DFT results

[DFT-r2SCAN] Ba2LaNbO6 (C2/m), -2.4% biaxial strain in the (001) plane: harmonic average of the effective mass of holes over crystal directions = 2.472 m₀, E_strained − E_unstrained = 10.47 meV per atom, mean biaxial stress (tension positive) = -4.407 GPa
[rev-vdW-DF2] ordered W0.5Mo0.5Se0.75Te1.25 (P3m1, no. 156) (remark: doubtful: the gap is so narrow that the bands may be inverted): harmonic average of the effective mass of holes over crystal directions = 0.718 m₀
[DFT (LDA)] Ba3GeSe4 (P4/mmm, no. 123): harmonic average of the effective mass of holes over crystal directions = 0.557 m₀
[DFT-PBE] hexagonal La2O3, uniaxially strained by -2% along [1-100] (remark: doubtful): harmonic average of the effective mass of holes over crystal directions = 1.636 m₀
[DFT-PBEsol] corundum-type Mg4Ta2O9, ε_biax = -1.2% in the (11-20) plane (remark: doubtful): harmonic average of the effective mass of holes over crystal directions = 1.256 m₀
[DFT-PBE] As2Te3, sheet: harmonic average of the effective mass of holes over crystal directions = 0.323 m₀
[DFT (LDA)] InSbSe3 (R3m, no. 160), ε_biax = -0.75% in the (0001) plane (remark: doubtful: the gap is so narrow that the bands may be inverted): harmonic average of the effective mass of holes over crystal directions = 0.293 m₀
[DFT-PBE] Cs2SnPbCl6 (P4/mmm), +2% biaxial strain in the (001) plane, other dimensions held: harmonic average of the effective mass of holes over crystal directions = 0.164 m₀, E_strained − E_unstrained = 6.188 meV per atom, mean biaxial stress (tension positive) = 1.290 GPa